Simulation summary

When InAl3P4 (Amm2) (on the lattice of GaAl3P4) is calculated with DFT-r2SCAN, the directionally averaged hole effective mass (harmonic mean) is 0.336 m_0.

When silica (P2$_{1}$2$_{1}$2$_{1}$) (+0.5% biaxial strain in the (001) plane) is calculated with DFT-PBEsol, the directionally averaged hole effective mass (harmonic mean) is 1.760 m_0, the E(ε) − E(0) is -0.095 meV/atom and the ⟨σ$_{∥}$⟩ (tension positive) is 0.197 GPa.

We ran MS2 on AgInSiSe$_{4}$ (I$\bar{4}$) and found that its directionally averaged hole effective mass (harmonic mean) is 1.104 m_0.

We ran BEEF-vdW on carbon monoxide (Pnma) (at 1 GPa) (remark: doubtful) and found that its directionally averaged hole effective mass (harmonic mean) is 5.355 m_0.

When Mg8SnSi3O16 (Pm) is calculated with mTASK, the directionally averaged hole effective mass (harmonic mean) is 2.359 m_0 and the median optical transition energy is 15.25 eV.

We ran DFT-HSE06 on Rb$_{3}$SbF$_{6}$ (R3) (remark: doubtful) and found that its directionally averaged hole effective mass (harmonic mean) is 6.877 m_0.

When Ag6AsPS6 (R3) (at 1 GPa) is calculated with DFT-r2SCAN, the directionally averaged hole effective mass (harmonic mean) is 0.529 m_0.

We ran vdW-DF-cx on Al2Te2ClBr (Cm) and found that its directionally averaged hole effective mass (harmonic mean) is 0.498 m_0.

When beryllium diphosphide (P2$_{1}$/c) (at 10 GPa) is calculated with DFT-PBEsol, the directionally averaged hole effective mass (harmonic mean) is 0.378 m_0.

We ran DFT-r2SCAN on Mg$_{4}$CdHgS$_{6}$ (magnesium cadmium mercury sulfide) (P1) (remark: doubtful) and found that its directionally averaged hole effective mass (harmonic mean) is 0.639 m_0.

When AlGaN$_{2}$ (aluminum gallium nitride) (P3m1) (+2.4% uniaxial strain along [0001], other dimensions held) is calculated with DFT-PBEsol, the directionally averaged hole effective mass (harmonic mean) is 0.561 m_0, the E(ε) − E(0) is 7.259 meV/atom and the uniaxial stress (+ tensile, − compressive) is 8.930 GPa.

When ZrSnSe$_{2}$S$_{2}$ (P$\bar{4}$) (at 1.5 GPa) is calculated with DFT-r2SCAN (remark: doubtful), the directionally averaged hole effective mass (harmonic mean) is 1.114 m_0.

When CaCd$_{2}$S$_{3}$ (calcium cadmium sulfide) (C2/m) is calculated with HLE16, the directionally averaged hole effective mass (harmonic mean) is 0.706 m_0.

We ran DFT-r2SCAN on a 2D form of lead iodide (+0.5% biaxial strain in its plane) and found that its directionally averaged hole effective mass (harmonic mean) is 1.317 m_0, its E(ε) − E(0) is 0.163 meV/atom and its average in-plane stress (tensile positive) is 0.098 N/m.

We ran DFT-PBEsol on Cd$_{8}$SeS$_{3}$Te$_{4}$ (C2) and found that its directionally averaged hole effective mass (harmonic mean) is 0.178 m_0.

When Cd$_{2}$Mg$_{3}$S$_{3}$Se$_{2}$ (Imm2) (+1.6% biaxial strain in the (010) plane, other dimensions held) is calculated with DFT-r2SCAN (remark: doubtful), the directionally averaged hole effective mass (harmonic mean) is 0.558 m_0.

When Er$_{2}$CCl$_{2}$ (P$\bar{3}$m1) is calculated with rVV10 (remark: doubtful: the gap is so narrow that the bands may be inverted), the directionally averaged hole effective mass (harmonic mean) is 1.004 m_0.

We ran r2SCAN+D3(BJ) on PbRuO$_{3}$ (lead ruthenium oxide) (P2$_{1}$/m) (at 6 GPa) and found that its directionally averaged hole effective mass (harmonic mean) is 0.460 m_0.

When Sn$_{3}$Br$_{4}$I$_{2}$ (P$\bar{3}$m1) (+1% biaxial strain in the (0001) plane) is calculated with DFT (LDA) (remark: doubtful), the directionally averaged hole effective mass (harmonic mean) is 1.050 m_0.

When sodium disulfide (Cmce) is calculated with WC (remark: doubtful), the directionally averaged hole effective mass (harmonic mean) is 1.478 m_0.

When KLiCdS2 (C2/m) is calculated with DFT-r2SCAN, the directionally averaged hole effective mass (harmonic mean) is 0.862 m_0.

When zirconium germanate (P4/nbm) (+2% biaxial strain in the (001) plane, other dimensions held) is calculated with AK13 (remark: doubtful), the directionally averaged hole effective mass (harmonic mean) is 2.692 m_0.

When Mg$_{2}$SnZnO$_{4}$ (magnesium tin zinc oxide) (P2/m) is calculated with DFT-r2SCAN (remark: doubtful), the directionally averaged hole effective mass (harmonic mean) is 1.321 m_0.

When C4H7BrINTe2 (Cc) (at 6 GPa) is calculated with MS-B86bl, the directionally averaged hole effective mass (harmonic mean) is 1.796 m_0.

We ran DFT-PBEsol on MgMnSe$_{2}$ (magnesium manganese selenide) (P$\bar{4}$m2) (-1% biaxial strain in the (001) plane) and found that its directionally averaged hole effective mass (harmonic mean) is 0.344 m_0, its max. atomic spin moment m$_{s}$ is 4.275 μ_B, its MAE (positive for easy axis) is 0.023 meV/atom, its MAE density (easy axis if positive) is 0.147 MJ/m³, its orbital moment of the most magnetic element is 0.012 μ_B and its E(ε) − E(0) is 0.707 meV/atom.

When Mg$_{3}$La$_{2}$O$_{6}$ (magnesium lanthanum oxide) (R3m) is calculated with r2SCAN+rVV10, the directionally averaged hole effective mass (harmonic mean) is 2.659 m_0.

When Sr$_{3}$GeO (Pnma) (+0.75% biaxial strain in the (001) plane) is calculated with DFT-PBEsol, the directionally averaged hole effective mass (harmonic mean) is 0.142 m_0, the E(ε) − E(0) is 0.737 meV/atom and the ⟨σ$_{∥}$⟩ (tension positive) is 0.673 GPa.

We ran DFT-r2SCAN on InGa$_{5}$AsSb$_{5}$ (P3m1) (remark: doubtful: the gap is so narrow that the bands may be inverted) and found that its directionally averaged hole effective mass (harmonic mean) is 0.048 m_0.

We ran PBEsol+D3(BJ) on silver cyanide (P6mm) (remark: doubtful: it relaxed to a cell whose proportions differ from the given one's by over 8%) and found that its directionally averaged hole effective mass (harmonic mean) is 1.242 m_0, its elastic stiffness coefficient c$_{11}$ is 34.21 GPa, its elastic stiffness coefficient c$_{12}$ is 10.94 GPa, its elastic stiffness coefficient c$_{13}$ is 6.39 GPa and its elastic stiffness coefficient c$_{33}$ is 609.6 GPa.

We ran DFT-r2SCAN on InGaAlN3 (I212121) and found that its directionally averaged hole effective mass (harmonic mean) is 0.450 m_0.

We ran DFT-PBEsol on YLuH2O2S2 (Pm) (+1.2% biaxial strain in the (001) plane) and found that its directionally averaged hole effective mass (harmonic mean) is 1.008 m_0, its median optical transition energy is 6.431 eV, its E(ε) − E(0) is 1.649 meV/atom and its ⟨σ$_{∥}$⟩ (tension positive) is 1.661 GPa.

We ran r2SCAN+D4 on Al$_{2}$SeSCl$_{2}$ (Pm) (+2.4% uniaxial strain along [010]) and found that its directionally averaged hole effective mass (harmonic mean) is 1.524 m_0 and its median optical transition energy is 8.057 eV.